Task: estimate the r2SCAN result for a neutral Ga-on-Au antisite defect (Ga_Au) in cubic AuGa2 (space group No. 225) (periodic cell with 24 atoms).
Answer: mean radial shift ⟨Δr⟩ of the defect's first neighbours (negative if inward) 0.027 Å and maximum atomic displacement in the host lattice 0.027 Å